formula & system & method & remark & result \\
\hline
antiparallel bilayer of boron phosphide in Ab Ba stacking & registry given bottom first, anions in caps & HSE06 on r2SCAN+rVV10 geometries & not checked against measurements & computed band gap 1.3 eV \\
bilayer of H-MoSeTe (Se-Mo-Te from the bottom) on H-MoSeTe (Te-Mo-Se from the bottom) in AbA CbC stacking & registry given bottom first, anions in caps & HSE06 on r2SCAN+rVV10 geometries & not checked against measurements & computed band gap 1.1 eV \\
α-PbO2-type TiO2 with 4 V for Ti and 1 Ti vacancy in 16 formula units & most stable configuration found, fully relaxed cell, C2 symmetry & HSE06 on r2SCAN+rVV10 geometries & not checked against measurements; the α-PbO2-type cell's phonons weren't tested & computed band gap 3.5 eV \\
P21/c ZrO2 co-doped with 3.12% La on the cation sublattice and 1.56% H on the anion sublattice & unstressed, disorder represented by a single Zr31LaO63H quasirandom cell & HSE06 on r2SCAN+rVV10 geometries & not checked against measurements & computed band gap (counting any defect levels) 5.2 eV \\
4-layer GaS with AbbA BccB CbbC BccB stacking & registry given bottom first, anions in caps & HSE06 on r2SCAN+rVV10 geometries & not checked against measurements & computed band gap 2.5 eV \\
Na-doped tetragonal (P42/nmc) ZrO2 with Na on 6.25% of cation sites and compensating vacancies on 4.69% of O sites & unstressed, disorder represented by a single Zr30Na2O61 quasirandom cell & DFT-LDA & not checked against measurements & computed band gap (counting any defect levels) 3.8 eV \\
zinc blende GaN co-doped with 12.5% Mg and 12.5% Ge on the cation sites & unstressed, disorder represented by a single Ga36Mg6Ge6N48 quasirandom cell & HSE06 on r2SCAN+rVV10 geometries & this method missed its lab check & computed band gap (counting any defect levels) 2.8 eV \\
tetragonal (P42/nmc) HfO2 with Al on 12.5% of the cation sites and W on 6.25% of the cation sites & stress-free, one quasi-random Hf26Al4W2O64 cell & r2SCAN+rVV10 & not checked against measurements; the tetragonal cell is distorted, and is tetragonal only on average & computed band gap (counting any defect levels) 3.2 eV \\
Mg-Si co-doped h-BN-like AlN (16.7% Mg, 16.7% Si of cation sites), constrained to be planar & film constrained in plane to the (0001) net of the wurtzite phase, equibiaxial strain +3%, alloy modeled by one Al32Mg8Si8N48 SQS & HSE06 on r2SCAN+rVV10 geometries & this method missed its lab check & computed band gap (counting any defect levels) 4.2 eV \\
polar orthorhombic (Pca21) ZrO2 with Ho on 18.8% of the cation sites and compensating vacancies on 4.69% of the O sites & unstressed, disorder represented by a single Zr26Ho6O61 quasirandom cell & HSE06 on r2SCAN+rVV10 geometries & not checked against measurements; the polar phase is strongly distorted; a more distorted form of the stress-free polar phase is lower; 4f levels left out & computed band gap (counting any defect levels) 5.0 eV \\
antipolar orthorhombic (Pbca) Hf0.5Zr0.5O2 co-doped with 3.12 cat.% Al and 3.12 cat.% P & unstressed, disorder represented by a single Hf15Zr15AlPO64 quasirandom cell & r2SCAN+rVV10 & not checked against measurements & computed band gap (counting any defect levels) 4.3 eV \\
polar orthorhombic (Pca21) ZrO2 with Ce on 12.5% of the cation sites & biaxially strained (-2%) (001) film, single Zr28Ce4O64 SQS, coherent polarization reversal by exchange of the polar and nonpolar spacer layers & HSE06 on r2SCAN+rVV10 geometries & - & computed band gap (at the transition state) 4.1 eV \\
monoclinic Hf0.5Zr0.5O2, space group P21/c, doped with magnesium (6.25% of cation sites) and containing 3.12% compensating oxygen vacancies & film constrained in plane to the (001) net of the polar phase, biaxially strained by -2%, own lowest-energy orientation, alloy modeled by one Hf15Zr15Mg2O62 SQS & r2SCAN+rVV10 & not checked against measurements & computed band gap (counting any defect levels) 4.3 eV \\
antipolar orthorhombic (Pbca) HfO2 co-doped with 6.25 cat.% Si and 6.25 cat.% Sn & unstressed, disorder represented by a single Hf28Si2Sn2O64 quasirandom cell & HSE06 on r2SCAN+rVV10 geometries & not checked against measurements & computed band gap (counting any defect levels) 5.4 eV \\
Y-doped wurtzite Al0.67Sc0.33N with Y on 16.7% of cation sites & (0001) thin film, +3% epitaxial strain, one Al24Sc16Y8N48 SQS supercell, lowest unconstrained path found for ferroelectric switching of 48 f.u. & HSE06 on r2SCAN+rVV10 geometries & - & computed band gap (at the transition state) 2.8 eV \\
wurtzite AlN with Sr on 12.5% of the cation sites and Hf on 12.5% of the cation sites & stress-free, one quasi-random Al36Sr6Hf6N48 cell & HSE06 on r2SCAN+rVV10 geometries & this method missed its lab check & computed band gap (counting any defect levels) 2.5 eV \\
SrTiO3-based perovskite alloy with 2 Ca on the Sr sublattice and 2 Zr on the Ti sublattice per 8 formula units & single quasirandom supercell with P1 symmetry at zero stress & HSE06 on r2SCAN+rVV10 geometries & not checked against measurements & computed band gap 4.0 eV \\
wurtzite Zn0.67Mg0.33O with Sc on 4.17% of the cation sites and compensating vacancies on 2.08% of the cation sites & stress-free, one quasi-random Zn29Mg16Sc2O48 cell, uniform polarization reversal through the layered hexagonal structure & HSE06 on r2SCAN+rVV10 geometries & - & computed band gap (at the transition state) 3.4 eV \\
a (001) superlattice of anatase TiO2 and SiO2 & 5 and 1 cation planes in turn, stress-free, space group I-4m2 & HSE06 on r2SCAN+rVV10 geometries & not checked against measurements; functionals give different space groups & computed band gap 3.2 eV \\
Zn-Hf co-doped h-BN-like AlN (16.7% Zn, 16.7% Hf of cation sites), constrained to be planar & film constrained in plane to the (0001) net of the wurtzite phase, equibiaxial strain +2%, alloy modeled by one Al32Zn8Hf8N48 SQS & HSE06 on r2SCAN+rVV10 geometries & this method missed its lab check & computed band gap (counting any defect levels) 2.0 eV \\
layered hexagonal (held flat) AlN with Zn on 16.7% of the cation sites and Zr on 16.7% of the cation sites & clamped to the wurtzite phase's (0001) plane at -2% biaxial strain, one quasi-random Al32Zn8Zr8N48 cell & HSE06 on r2SCAN+rVV10 geometries & this method missed its lab check & computed band gap (counting any defect levels) 2.2 eV \\
polar orthorhombic (Pca21) ZrO2 with Mg on 6.25% of the cation sites and compensating vacancies on 3.12% of the O sites & film constrained in plane to the (111) net of the polar phase, biaxially strained by 0%, own lowest-energy orientation, alloy modeled by one Zr30Mg2O62 SQS & HSE06 on r2SCAN+rVV10 geometries & not checked against measurements & computed band gap (counting any defect levels) 5.3 eV \\
wurtzite-type AlN with beryllium substituted on 16.7% and tin on 16.7% of the cation sites & unstressed, disorder represented by a single Al32Be8Sn8N48 quasirandom cell & HSE06 on r2SCAN+rVV10 geometries & this method missed its lab check & computed band gap (counting any defect levels) 3.2 eV \\
rock-salt MgO:(Li,F) with 2 Li_Mg and 2 F_O in 16 formula units & lowest arrangement found, stress-free, space group Fmmm & DD-PBE0 on r2SCAN+rVV10 geometries & not checked against measurements & computed band gap 8.2 eV \\
monoclinic ZrO2:(N,Cl) (P21/c, N on 3.12% and Cl on 3.12% of anion sites) & fully relaxed Zr32O60N2Cl2 supercell & r2SCAN+rVV10 & not checked against measurements & computed band gap (counting any defect levels) 3.9 eV \\
polar orthorhombic (Pca21) Hf0.75Zr0.25O2 with Mg on 3.12% of the cation sites and compensating vacancies on 1.56% of the O sites & unstressed, disorder represented by a single Hf23Zr8MgO63 quasirandom cell & r2SCAN+rVV10 & not checked against measurements & computed band gap (counting any defect levels) 4.1 eV \\
Ba-doped antipolar orthorhombic Pbca HfO2 with 6.25% Ba on the cation sites and 3.12% charge-compensating O vacancies on the O sites & film constrained in plane to the (111) net of the polar phase, biaxially strained by 0%, own lowest-energy orientation, alloy modeled by one Hf30Ba2O62 SQS & r2SCAN meta-GGA & not checked against measurements & computed band gap (counting any defect levels) 4.6 eV \\
tetragonal (P42/nmc) Hf0.5Zr0.5O2 with N on 3.12% of the anion sites and F on 3.12% of the anion sites & stress-free, one quasi-random Hf16Zr16O60N2F2 cell & HSE06 hybrid DFT & not checked against measurements; the tetragonal cell is distorted, and is tetragonal only on average & computed band gap (counting any defect levels) 5.4 eV \\
Mg-Zr co-doped h-BN-like AlN (16.7% Mg, 16.7% Zr of cation sites), constrained to be planar & film constrained in plane to the (0001) net of the wurtzite phase, equibiaxial strain +2%, alloy modeled by one Al32Mg8Zr8N48 SQS & r2SCAN+rVV10 & the same calculation in HSE06 missed its lab check & computed band gap (counting any defect levels) 1.0 eV \\
a (111) superlattice of perovskite BaTiO3 and CaTiO3 & 3 and 1 cation planes in turn, stress-free, space group P1 & HSE06 on r2SCAN+rVV10 geometries & not checked against measurements & computed band gap 3.5 eV \\
parallel bilayer of H-WTe2 on SnS2 in AbC AbA stacking & stacking written from the bottom layer up, anion sites capitalized, lattice mismatch fully accommodated by strain & HSE06 on r2SCAN+rVV10 geometries & not checked against measurements & computed band gap 0.3 eV \\
tetragonal polymorph of Hf0.25Zr0.75O2 (P42/nmc) with silicon replacing 3.12% of the host cations & unstressed, disorder represented by a single Zr24Hf7SiO64 quasirandom cell & HSE06 on r2SCAN+rVV10 geometries & not checked against measurements & computed band gap (counting any defect levels) 5.8 eV \\